DFT results

| Compound | System | Functional | Remark | Initial-state Ti 2p binding-energy shift caused by the defect (mean over 4 atoms 1.8 Å from the defect's centre) [eV] | Initial-state N 1s binding-energy shift caused by the defect (mean over 4 atoms 2.0 Å from the defect's centre) [eV] | Initial-state N 1s binding-energy shift caused by the defect (mean over 8 atoms 3.5 Å from the defect's centre) [eV] |
|---|---|---|---|---|---|---|
| amorphous HfO₂ sandwiched between TiN(001) electrodes | interstitial H (3.2 Å into the electrode from the electrode's outer plane; nearest its centre are H at 0.0 Å, Ti at 1.8 Å and Ti at 1.8 Å) in a stack | PBEsol on r²SCAN geometries | atoms' shifts narrowly missed their lab check; one small model of the interface; the stack has a lower, rebuilt form | -0.02 | -0.03 | -0.03 |